Simulation summary

We ran r2SCANh on SrMg8Cd7O16 [P-1, #2] and found that its calculated band gap with spin-orbit coupling is 3.02 eV, its density is 6.08 g/cm³ and its energy above competing phases is 81 meV/atom. When Al2RuO6 [P42/mnm, #136] is calculated with r²SCAN, the volume is 9 Å³ per atom. When D019 Fe3Ge is calculated with r²SCAN, the mean surface energy of the equilibrium shape is 1.62 J/m², the share of the equilibrium shape on its main form of face is 46 %, the flatness of the equilibrium shape is 1, the elongation of the equilibrium shape is 1.166, the sphericity of the equilibrium shape is 0.93 and the formation energy of a 5 nm particle is 0.120 eV per atom. When CuZr32Te31 [Cm, #8] is calculated with r²SCAN (remark: the magnetic order is undecided), the largest atomic moment is 0.28 μB, the magnetisation is 0.00 T, the size of the spin polarisation at Fermi level is 0.00 % and the lead of parallel spins over the best other order is -3 meV per magnetic atom. When Lu7ScNb8C16 [P-1] (no spin) is calculated with r²SCAN, the formation energy is -0.7 eV per atom. When AcNbO4 [I41/a, #88] is calculated with HSE, the calculated band gap is 6.1 eV. When Si on P's site in PNF2 [Cmc21] is calculated with the study of a defect in DD-RSH-CAM (with r2SCAN+rVV10's lattice and size correction), the defect's donor level by DD-RSH-CAM, below the conduction-band bottom is 8.92 eV, the defect's acceptor level by DD-RSH-CAM, above the valence-band top is 3.66 eV and the defect's deepest level by DD-RSH-CAM, from the nearer band edge is 3.66 eV. When V4Zn5 [I4/mmm, #139] is calculated with r2SCAN+rVV10, the elongation of the equilibrium shape is 1.07, the flatness of the equilibrium shape is 1, the share of the equilibrium shape on its main form of face is 29 %, the mean surface energy of the equilibrium shape is 2.09 J/m², the formation energy of a 5 nm particle is 0.137 eV per atom and the sphericity of the equilibrium shape is 0.96.